At the PBEsol level, the band of the Si-Cl stretch of Cl bonded to Si (one mode per cell) at the reacting site before the step H(g) + Cl* → HCl(g) (at a surface Si atom) on chlorine-terminated Si(110) surface (1.3 nm² cell) shows a mean bond distance of the stretching bonds of 2.053 Å.
According to PBEsol, the band of the antisymmetric N-C stretch of CH3 bonded to N (mixed with the skeletal bend at Si bonded to C, two N and O; the higher in wavenumber of 2 such; one mode per cell) at the reacting site after the step O-H* + SiMe2(NMe2)2 → O-SiMe(NMe2)2* + CH4 on (101) surface of α-cristobalite SiO2 with 4.9 Q³ silanols/nm² (1.6 nm² cell) (remark: the product may have lower forms) has a mean bond distance of the stretching bonds of 1.444 Å.
According to r²SCAN+rVV10, the band of the Hf-N stretch of NH2 bonded to Hf (mixed with the rock of NH2 bonded to Hf and Si; motion of the slab's own bonds; one mode per cell) at the reacting site after the step N-HfCl3* + NH3 → N-HfCl2(NH2)* + HCl (earlier: HfCl4 binds at N-H and loses Cl as HCl) on β-Si3N4(0001) with 6.0 NH2/nm² and 6.0 NH/nm² (1.5 nm² cell) (remark: the product may have lower forms) has a mean bond distance of the stretching bonds of 2.108 Å and a Cartesian interatomic force constant along the bond of 11.5 eV/Å².